First-principles data

Compound  Space group  Case  Theory  Remark  Result  experiment
(11$\bar{2}$0)-oriented AsNi$_2$P surface  P$\bar{6}$m2  film thickness 7.0 Å  LDA  -  average DOS within approximately ±0.2 eV of the Fermi level 0.597 states/eV per atom  -
manganese disilicide  I4/mcm  -  PW91  doubtful: it includes the strain energy of another functional's geometry  formation energy from the elements -0.23 eV/atom  -
Ba$_4$In$_2$S$_5$Te$_2$  P4/mbm  neutral sulfur-on-tellurium antisite, 26-site supercell, all Δμ = 0 relative to the elemental phases  PET-OMat-S (machine-learned potential)  -  formation energy -0.26 eV  -
AlAs$_4$In$_4$P  Cm  neutral aluminum self-interstitial, 30-site supercell, all Δμ = 0 relative to the elemental phases  PET-OMat-S+D3(BJ) (machine-learned potential)  -  formation energy 2.21 eV  -
NbS$_4$Se$_4$TiW$_2$  P$\bar{6}$m2  -  GFN1-xTB (tight binding)  -  average DOS within approximately ±0.4 eV of the Fermi level 0.595 states/eV per atom  -
TlAlF4  I4/mcm  -  LDA  -  calculated widest band gap in the vicinity of the Fermi level 4.000 eV; calculated E$_{LUMO}$ − E$_{HOMO}$ 4.000 eV  -
Hf$_4$S$_7$Se  P3m1  -  PBE+D3(BJ)  -  calculated bandgap energy 0.72 eV  -
Ge$_3$Hf$_3$N$_8$  R3  carbon on the nitrogen site (next to 3 Ge), substitution level 1/16  PBEsol  -  cell spin magnetic moment 1 μ_B; largest on-site spin moment 0.256 μ_B  -
SnGeBi4Te8  C2/m  sheet, 1 layer  r²SCAN+rVV10  -  calculated bandgap energy 0.89 eV  -
In$_4$P$_3$Sb  I$\bar{4}$2m  -  PBE  -  calculated widest band gap in the vicinity of the Fermi level 0.271 eV; calculated E$_{LUMO}$ − E$_{HOMO}$ 0.271 eV  -
(1 1 1)-oriented cubic magnesium stannide surface  -  film thickness 15.6 Å  r²SCAN  -  ionization potential (IP) 3.41 eV  -
ZnSe  Fm-3m  -  HSE06  -  calculated bandgap energy 0.00 eV  ZnSe (cubic, F-43m): band gap = 2.6 eV